With r2SCAN, we obtain for Cu3In7(211) surface (Im-3m) a surface energy of 0.55 J/m².

With r2SCAN, we obtain for half-Heusler YNiBi(310) surface (NM calculation) a surface energy of 1.28 J/m².

With PBEsol, we obtain for ordered Tc2Ge0.5Si0.5(110) surface (P4/mmm) a surface energy of 2.32 J/m².

Calculations on the (211) surface of chalcopyrite ZnGeAs2 (I-42d) with r²SCAN+rVV10 yield a surface energy of 0.91 J/m².

With r²SCAN+rVV10, we obtain for the (201) face of (C2H6)(CH4)(HCl)2(PBrF2) (P-1) (remark: perhaps lowered by a distortion) a surface energy of 0.08 J/m².

Calculations on CeTh4O10(102) surface (I4/mmm) with r2SCAN yield a surface energy of 1.17 J/m².

With r2SCAN, we obtain for Hf3CN(001) surface (Fddd) a surface energy of 2.36 J/m².

Calculations on BeSiP2(010) surface (Pmc2_1) with r2SCAN yield a surface energy of 0.65 J/m².

Calculations on LiAl3(001) surface (I4/mmm) with r2SCAN yield a surface energy of 0.89 J/m².

Calculations on CoGaAl2(110) surface (Cmcm) with r2SCAN yield a surface energy of 1.41 J/m².

Calculations on the (021) surface of ZrTe3 (Cmcm) with r²SCAN+D4 yield a surface energy of 0.18 J/m².

In the lab, SiC (hexagonal, P63mc) shows a mean surface energy of 3 J/m². With r²SCAN+rVV10, we obtain for β-SiC(111) surface (remark: may be polar) a surface energy of 4.48 J/m².

Calculations on 1T-PdS2(0001) surface with r2SCAN yield a surface energy of 0.04 J/m².

With r2SCAN, we obtain for the (11-1) surface of Li2ScZr4Se8 (C2/m) a surface energy of 0.47 J/m².

With r²SCAN+rVV10, we obtain for GeAs2S(001) surface (Pmn2_1) a surface energy of 0.47 J/m².

Calculations on the (10-11) face of (Se6)(Te3Se3) (R3) with r²SCAN+rVV10 yield a surface energy of 0.23 J/m².